First-principles data

With r²SCAN, we obtain for orthorhombic sodium selenate (010) in Fddd (12.9 Å film) a computed band gap of 4.0 eV.

Calculations on monoclinic silver carbonate (001) (15.0 Å film) with PW91 yield a computed band gap of 0.8 eV. In experiments on bulk Ag2CO3 (monoclinic, P21/m), the band gap is 2.5 eV.

Calculations on the (100) surface of HfZrO4 in P21 (10.1 Å film) with HSE yield a computed band gap of 4.9 eV.

Calculations on a sheet of WMoTe4 in Cm (1 layer) with PBE+D3(BJ) yield a computed band gap of 1.2 eV.